Simulation summary

PBEsol on HSE06 geometries gives a nearest-neighbor Mg_{Hf}–Si_{Hf} pair in baddeleyite-type hafnium oxide (charge -1, spin 1/2, about C1 symmetry, nucleus: Hf with 7 O at 2.00 to 2.26 Å, 2.2 Å from the atom with the most spin) (remark: this charge is never the stable one) a site spin magnetisation (Voronoi-cell integration) of -0.010 electrons.